MACE-MPA-0 (machine-learned potential) gives LuSi2TaO8 (space group I-4m2, #119) a volume of 11.1 A^3/atom.